Computed values

- Al vacancy near the interface of Si₃N₄ deposited on the polar faces of Al₀.₂₅Ga₀.₇₅N, depth 5.8 Å into Al₀.₂₅Ga₀.₇₅N from interface 1 (metal-face Al₀.₂₅Ga₀.₇₅N(0001)/Si₃N₄ interface), bonded to 4 N: DFT-HSE06 (remark: one site in one model; the defect moves or rebonds away from this site; this method missed its lab check) vertical transition level relative to the valence band maximum of Al₀.₂₅Ga₀.₇₅N, q = +4 → +3 0.80 eV, E_relax after vertical transition (+4 → +3) 0.71 eV, offset ΔQ of the potential energy minima in the configuration coordinate diagram, +4/+3 1.9 amu^½ Å
- Al₂O₃/Al₀.₂₅Ga₀.₇₅N(0001) interface with a nearby nitrogen vacancy, 0.9 Å into the Al₀.₂₅Ga₀.₇₅N from interface 2 (N-face (0001̄) Al₀.₂₅Ga₀.₇₅N against Al₂O₃), site bonded to 1 Al + 3 Ga: DFT-HSE06 (remark: one site in one model; a metastable level; this method missed its lab check) vertical transition level relative to the valence band maximum of Al₀.₂₅Ga₀.₇₅N, q = +2 → +1 2.09 eV, E_relax after vertical transition (+2 → +1) 1.09 eV, vertical transition level relative to the valence band maximum of Al₀.₂₅Ga₀.₇₅N, q = +1 → +2 -0.03 eV, E_relax after vertical transition (+1 → +2) 1.03 eV, offset ΔQ of the potential energy minima in the configuration coordinate diagram, +2/+1 3.7 amu^½ Å
- N vacancy near the interface of SiO₂ deposited on the polar faces of Al₀.₂₅Ga₀.₇₅N, 3.2 Å into the Al₀.₂₅Ga₀.₇₅N from interface 2 (N-face (0001̄) Al₀.₂₅Ga₀.₇₅N against SiO₂), site bonded to 2 Al + 2 Ga: DFT-HSE06 (remark: one site in one model; includes a wider rearrangement of the stack; not converged with the cell's size; this method missed its lab check; includes rebonding) vertical transition level relative to the valence band maximum of Al₀.₂₅Ga₀.₇₅N, q = 0 → -1 4.57 eV, E_relax after vertical transition (0 → -1) 0.93 eV, vertical transition level relative to the valence band maximum of Al₀.₂₅Ga₀.₇₅N, q = -1 → 0 2.55 eV, E_relax after vertical transition (-1 → 0) 1.09 eV, offset ΔQ of the potential energy minima in the configuration coordinate diagram, 0/-1 15.5 amu^½ Å